Formula & Space group & Case & Theory & Remark & Result & measured \\
\hline
intermetallic CoPt & Pnma & - & MACE-MPA-0 (machine-learned potential) & - & G_VRH 83.95 GPa; VRH Young's modulus 224.6 GPa; Poisson's ratio νH in the Hill approximation 0.338; speed of sound (longitudinal, polycrystalline) 4.687 km s⁻¹; transverse wave speed cT in a polycrystalline solid 2.320 km s⁻¹; elastic-constant Debye temperature TD 325.4 K & CoPt (phase not stated): Young's modulus 196.13 GPa (tempered after quenching, partly ordered) \\
intermetallic Fe3CoPt4Ni4 & Pmm2 & - & EAM (force field) & - & G_VRH 51.22 GPa; VRH Young's modulus 141.1 GPa; Poisson's ratio νH in the Hill approximation 0.378; speed of sound (longitudinal, polycrystalline) 4.273 km s⁻¹; transverse wave speed cT in a polycrystalline solid 1.894 km s⁻¹; elastic-constant Debye temperature TD 277.7 K & - \\
ScMnIr & Imma & - & PET-OMat-S (machine-learned potential) & doubtful: it relaxed to a cell whose proportions differ from the given one's by over 8% & G_VRH 71.61 GPa; VRH Young's modulus 184.9 GPa; Poisson's ratio νH in the Hill approximation 0.291; speed of sound (longitudinal, polycrystalline) 4.883 km s⁻¹; transverse wave speed cT in a polycrystalline solid 2.650 km s⁻¹; elastic-constant Debye temperature TD 350.4 K & - \\
CdMg5Se6 (cadmium magnesium selenide) & P3m1 & - & PET-OMat-S (machine-learned potential) & - & G_VRH 15.68 GPa; VRH Young's modulus 42.14 GPa; elastic stiffness c11 70.43 GPa; elastic stiffness c12 34.73 GPa; elastic stiffness c13 30.14 GPa; elastic stiffness c33 73.82 GPa & - \\
Cs2CuAuI6 (cesium copper gold iodide) & I4/mmm & - & PET-OMAD-S (machine-learned potential) & - & G_VRH 6.39 GPa; VRH Young's modulus 16.37 GPa; elastic stiffness c11 24.33 GPa; elastic stiffness c12 12.05 GPa; elastic stiffness c13 3.21 GPa; elastic stiffness c33 26.79 GPa & - \\
intermetallic MgMnPd6 & I4mm & - & PET-OMat-S (machine-learned potential) & - & G_VRH 43.49 GPa; VRH Young's modulus 117.4 GPa; elastic stiffness c11 159.4 GPa; elastic stiffness c12 112.3 GPa; elastic stiffness c13 118.5 GPa; elastic stiffness c33 156.9 GPa & - \\
ordered Cs0.75K0.25O2 & C2 & - & SevenNet-l3i5 (machine-learned potential) & - & G_VRH 6.13 GPa; VRH Young's modulus 16.16 GPa; Poisson's ratio νH in the Hill approximation 0.317; speed of sound (longitudinal, polycrystalline) 2.619 km s⁻¹; transverse wave speed cT in a polycrystalline solid 1.355 km s⁻¹; elastic-constant Debye temperature TD 157.8 K & - \\
intermetallic CrPt2Cd & P4/mmm & - & SevenNet-l3i5 (machine-learned potential) & - & G_VRH 59.21 GPa; VRH Young's modulus 163.1 GPa; largest normal-mode wavenumber at the simulation cell's Brillouin-zone center 330.5 cm⁻¹; Poisson's ratio νH in the Hill approximation 0.377; speed of sound (longitudinal, polycrystalline) 4.598 km s⁻¹; transverse wave speed cT in a polycrystalline solid 2.043 km s⁻¹ & - \\
intermetallic CrIr5 & P-62m & - & PET-OMat-S (machine-learned potential) & - & G_VRH 152.2 GPa; VRH Young's modulus 395.6 GPa; elastic stiffness c11 559.4 GPa; elastic stiffness c12 219.2 GPa; elastic stiffness c13 199.1 GPa; elastic stiffness c33 604.7 GPa & - \\
EuPtAs2 & Cmcm & - & PET-OMat-S (machine-learned potential) & - & G_VRH 26.78 GPa; VRH Young's modulus 72.43 GPa; Poisson's ratio νH in the Hill approximation 0.352; speed of sound (longitudinal, polycrystalline) 3.521 km s⁻¹; transverse wave speed cT in a polycrystalline solid 1.681 km s⁻¹; elastic-constant Debye temperature TD 201.6 K & - \\
intermetallic MgNbNi2 & Fm-3m & - & PET-OMat-S (machine-learned potential) & - & G_VRH 55.82 GPa; VRH Young's modulus 148.3 GPa; elastic stiffness c11 190.2 GPa; elastic stiffness c12 120.6 GPa; elastic stiffness c44 76.63 GPa; Poisson's ratio νH in the Hill approximation 0.328 & - \\
intermetallic Pt3Cu2 & R-3m & - & EAM (force field) & - & G_VRH 54.27 GPa; VRH Young's modulus 148.2 GPa; elastic stiffness c11 283.6 GPa; elastic stiffness c12 155.4 GPa; elastic stiffness c13 128.6 GPa; elastic stiffness c33 260.0 GPa & - \\
Na3SbTe4 & I-43m & - & GGA-PBEsol & - & G_VRH 5.62 GPa; VRH Young's modulus 15.35 GPa; elastic stiffness c11 24.92 GPa; elastic stiffness c12 16.12 GPa; elastic stiffness c44 6.62 GPa; Poisson's ratio νH in the Hill approximation 0.366 & - \\
CsYbS2 (cesium ytterbium sulfide) & P63/mmc & - & MACE-MPA-0 (machine-learned potential) & - & G_VRH 4.32 GPa; VRH Young's modulus 12.26 GPa; elastic stiffness c11 24.56 GPa; elastic stiffness c12 23.51 GPa; elastic stiffness c13 21.39 GPa; elastic stiffness c33 53.09 GPa & - \\
Au3Bi3Te5Se & Cm & - & PET-OMAD-S (machine-learned potential) & doubtful: the cells may differ in a second way, such as a distortion that only some of them made, so their differences needn't come from the stated change & G_VRH 10.15 GPa; VRH Young's modulus 27.73 GPa & - \\
Zn2HgS2Te & Imm2 & - & Stillinger-Weber (force field) & - & G_VRH 27.17 GPa; VRH Young's modulus 73.08 GPa; Poisson's ratio νH in the Hill approximation 0.345; speed of sound (longitudinal, polycrystalline) 4.374 km s⁻¹; transverse wave speed cT in a polycrystalline solid 2.129 km s⁻¹; elastic-constant Debye temperature TD 246.4 K & - \\
Ga5P2As2Sb & C2 & - & MACE-MPA-0 (machine-learned potential) & - & G_VRH 37.18 GPa; VRH Young's modulus 94.23 GPa; Poisson's ratio νH in the Hill approximation 0.267; Vickers hardness (empirical model) 5.614 GPa; speed of sound (longitudinal, polycrystalline) 4.925 km s⁻¹; transverse wave speed cT in a polycrystalline solid 2.776 km s⁻¹ & - \\
CsCdCl2Br & P4/mmm & - & GGA-PBEsol & - & G_VRH 15.15 GPa; VRH Young's modulus 39.51 GPa; elastic stiffness c11 61.22 GPa; elastic stiffness c12 22.66 GPa; elastic stiffness c13 18.57 GPa & - \\
YLuAg4O8 & I-4 & - & SevenNet-l3i5 (machine-learned potential) & - & G_VRH 37.69 GPa; VRH Young's modulus 103.7 GPa; elastic stiffness c11 199.5 GPa; elastic stiffness c12 102.8 GPa; elastic stiffness c13 99.97 GPa; elastic stiffness c33 246.1 GPa & - \\
ScHfPd4Si2 & Amm2 & - & SevenNet-0 (machine-learned potential) & - & G_VRH 35.37 GPa; VRH Young's modulus 98.62 GPa; Poisson's ratio νH in the Hill approximation 0.394; speed of sound (longitudinal, polycrystalline) 4.724 km s⁻¹; transverse wave speed cT in a polycrystalline solid 1.976 km s⁻¹; elastic-constant Debye temperature TD 263.2 K & - \\
intermetallic FeIn5 & I4/mcm & - & PET-OMat-S (machine-learned potential) & - & G_VRH 21.51 GPa; VRH Young's modulus 55.51 GPa; elastic stiffness c11 72.23 GPa; elastic stiffness c12 19.26 GPa; elastic stiffness c13 30.26 GPa; elastic stiffness c33 104.0 GPa & - \\
Ba3Sc2Bi4 & C2/m & - & PET-MAD-S 1.6+D3(BJ) (machine-learned potential) & - & G_VRH 15.35 GPa; VRH Young's modulus 37.76 GPa; Poisson's ratio νH in the Hill approximation 0.230; speed of sound (longitudinal, polycrystalline) 2.628 km s⁻¹; transverse wave speed cT in a polycrystalline solid 1.556 km s⁻¹; elastic-constant Debye temperature TD 151.4 K & - \\
intermetallic NbNi & P4/mmm & - & MACE-MPA-0 (machine-learned potential) & - & G_VRH 61.26 GPa; VRH Young's modulus 166.0 GPa; elastic stiffness c11 261.2 GPa; elastic stiffness c12 138.2 GPa; elastic stiffness c13 158.1 GPa; elastic stiffness c33 286.1 GPa & NbNi (amorphous): Young's modulus 129 GPa \\
InGa3P3Sb & P3m1 & keeping the InGa3As3Sb lattice & GGA-PBEsol & - & G_VRH 33.67 GPa; VRH Young's modulus 80.60 GPa; elastic stiffness c11 89.99 GPa; elastic stiffness c12 26.26 GPa; elastic stiffness c13 13.64 GPa; elastic stiffness c33 112.2 GPa & - \\
Sr2AgSb (strontium silver antimonide) & Fm-3m & - & WC & - & G_VRH 24.94 GPa; VRH Young's modulus 61.59 GPa; elastic stiffness c11 76.79 GPa; elastic stiffness c12 19.69 GPa; elastic stiffness c44 22.78 GPa; Poisson's ratio νH in the Hill approximation 0.235 & - \\
SnPb3Se2Te2 & Cmmm & - & MACE-MPA-0 (machine-learned potential) & - & G_VRH 20.20 GPa; VRH Young's modulus 51.77 GPa; Poisson's ratio νH in the Hill approximation 0.281; speed of sound (longitudinal, polycrystalline) 2.995 km s⁻¹; transverse wave speed cT in a polycrystalline solid 1.652 km s⁻¹; elastic-constant Debye temperature TD 172.0 K & - \\
Al4N2PSb & Amm2 & - & PET-MAD-S 1.6 (machine-learned potential) & doubtful: it relaxed to a cell whose proportions differ from the given one's by over 8% & G_VRH 52.70 GPa; VRH Young's modulus 134.9 GPa; Poisson's ratio νH in the Hill approximation 0.280; speed of sound (longitudinal, polycrystalline) 6.787 km s⁻¹; transverse wave speed cT in a polycrystalline solid 3.755 km s⁻¹; elastic-constant Debye temperature TD 494.0 K & - \\
BaPbBr (barium lead bromide) & R-3m & - & rev-vdW-DF2 & - & G_VRH 11.71 GPa; VRH Young's modulus 30.89 GPa; elastic stiffness c11 45.36 GPa; elastic stiffness c12 26.87 GPa; elastic stiffness c13 21.25 GPa; elastic stiffness c33 32.81 GPa & - \\
intermetallic CaPdAg & Imma & - & SevenNet-0 (machine-learned potential) & - & G_VRH 22.23 GPa; VRH Young's modulus 60.77 GPa; Poisson's ratio νH in the Hill approximation 0.367; speed of sound (longitudinal, polycrystalline) 3.919 km s⁻¹; transverse wave speed cT in a polycrystalline solid 1.796 km s⁻¹; elastic-constant Debye temperature TD 220.4 K & - \\
AgAl7 & Fm-3m & - & EAM (force field) & - & G_VRH 26.65 GPa; VRH Young's modulus 72.63 GPa; elastic stiffness c11 116.6 GPa; elastic stiffness c12 73.93 GPa; elastic stiffness c44 30.93 GPa; Poisson's ratio νH in the Hill approximation 0.363 & - \\
Ca3AsClBr2 & P4/mmm & - & PET-OMat-S (machine-learned potential) & - & G_VRH 23.57 GPa; VRH Young's modulus 57.67 GPa; elastic stiffness c11 82.89 GPa; elastic stiffness c12 12.32 GPa; elastic stiffness c13 11.28 GPa; elastic stiffness c33 77.39 GPa & - \\
Y5Ti3N8 & I4/mmm & C2/m order with 58% unlike pairs & SevenNet-0 (machine-learned potential) & - & G_VRH 94.93 GPa; VRH Young's modulus 242.2 GPa; energy relative to the R-3m ordering 33.36 meV per atom; Poisson's ratio νH in the Hill approximation 0.276; speed of sound (longitudinal, polycrystalline) 7.339 km s⁻¹; transverse wave speed cT in a polycrystalline solid 4.086 km s⁻¹ & - \\